* SrCu3Ga2 [P6/mmm]: r²SCAN unscreened Drude plasma energy 5.58 eV, lowest bare plasma energy over all polarisations 4.72 eV, lowest plasmon frequency 13.11 eV, plasmonic FOM (−Re ε/Im ε) at 633 nm 0.70, solar-weighted absorptance of an optically thick sample 31 %, T_lum (film thickness 10 nm) 32 %
* Ca2AgAu [#11]: r²SCAN unscreened Drude plasma energy 4.49 eV, lowest bare plasma energy over all polarisations 3.84 eV, lowest plasmon frequency 3.91 eV, optical transparency window width ΔE above the plasmon 0.00 eV, plasmonic FOM (−Re ε/Im ε) at 633 nm 0.62, solar-weighted absorptance of an optically thick sample 34 %